Simulation summary

We ran HISS on an interstitial C atom close to the interface between SiO<sub>2</sub> and 4H-SiC(11-20) (1.3 Å into the amorphous SiO2 from interface 2, bonded to 1 C + 1 H + 1 O + 1 Si at charge +2, bonded to 1 O + 2 Si at charge -2) (remark: one site in one model; the defect moves or rebonds away from this site; the same calculation in HSE06 missed its lab check) and found that its +2/0 trap level above the valence band edge of 4H-SiC is 1.07 eV.
We ran DFT-PBEsol on the band of the umbrella of GeH3 bonded to Ge (one mode per cell) at the reacting site after the step Ge2H6(g) → Ge2H5* + H* (at the two atoms of one dimer (bare Si and bare Si)) on otherwise H-passivated Si(001)-(2×1) surface (simulation cell of 2.4 nm²) (remark: not checked against measurements; the product may have lower forms; rough, from few k-points) and found that its integrated IR absorption intensity per cell, summed over both in-plane polarisations is 260 km/mol.
We ran DFT-r2SCAN on Rh migration by the vacancy mechanism in V2AlC (space group P63/mmc) (on Al's site, paired with a vacancy of Al) and found that its μ(Rh) at the transition state is 0 Bohr magnetons, its relaxation volume ΔV<sub>rel</sub> at the transition state is -0.2 Å³, its minimum Rh-V distance at the transition state is 2.41 angstrom and its minimum Rh-Al distance at the transition state is 2.44 angstrom.
When the etch step *OH + *OH → *O + H2O(g) (H2O forming from OH and a neighbouring OH; once the site has reacted with 2 HBr) on pristine rutile SnO<sub>2</sub>(110) (in-plane cell area of 1.29 nm²) is calculated with transition-state theory on HSE06-D3(BJ)//r²SCAN+rVV10 (remark: not checked against measurements; sensitive to the slab's thickness; the initial surface may have a lower form; the products lie above the transition state), the log10(k/s⁻¹) for barrier crossing at 25 °C is -24.6, the log10(k/s⁻¹) for barrier crossing at 250 °C is -8.2 and the log10(k/s⁻¹) for barrier crossing at 600 °C is 0.5.
We ran r²SCAN ΔSCF on a Ga atom (with a share of the trapped electrons; neighbours O at 1.88, 1.96, 2.02 and 2.06 Å; nearest metal Ga at 2.63 Å; 1.71 Å from the defect) at an O vacancy (charge 0; the missing O was bonded to 3 Ga; nearest metals Ga at 1.5 Å, Ga at 1.7 Å, Ga at 1.9 Å, Ga at 3.6 Å and Ga at 3.6 Å) in amorphous indium gallium oxide with an atomic In:Ga ratio of 1:5 (remark: not checked against measurements; a learned potential made the glass) and found that its Ga 2p binding energy relative to the average for gallium in the defect-free film is -0.43 eV.
When the band of the Si-O stretch of OH bonded to Si (mixed with the motion of the slab's own bonds; 2 modes per cell) at the reacting site before the step O-HfCl3* + tBuOH → O-HfCl2(OtBu)* + HCl (earlier: HfCl4 binds at O-H and loses Cl as HCl) on hydroxylated α-cristobalite SiO<sub>2</sub>(101) (single silanols, 4.9 OH/nm²) (simulation cell of 1.6 nm²) is calculated with DFT-PBEsol, the average length of the bonds undergoing the stretching vibration is 1.623 angstrom.
We ran PBEsol + harmonic transition-state theory on rescaled r²SCAN geometries and vibrations on I<sub>i</sub> diffusion in cubic Ir-Al compound IrAl (space group Pm-3m) (p(I2) = 1 bar, dilute-solution approximation, compound formation neglected) (remark: not checked against measurements; the real crystal is probably full of vacancies, unlike this ideal one; the small cell strains the interstitial, raising its energy; the small cell strains the saddle, raising its energy) and found that its log₁₀[Φ/(atoms m⁻¹ s⁻¹)] at 100 °C is -175.7, its log₁₀[Φ/(atoms m⁻¹ s⁻¹)] at 400 °C is -89.7 and its log₁₀[Φ/(atoms m⁻¹ s⁻¹)] at 800 °C is -49.7.
When an ordered monolayer of the carboxylic acid C12H22O2 (R-COOH → RCOO* + H*, R = undec-10-enyl, H* on a surface anion) on bare AlN(10-10) (4.32 molecules per nm², 2 per cell) is calculated with BEEF-vdW on rev-vdW-DF2 geometries (remark: not checked against measurements), the reaction energy per molecule relative to the uncoated surface and gas-phase molecules (negative = favorable) is -4.56 eV.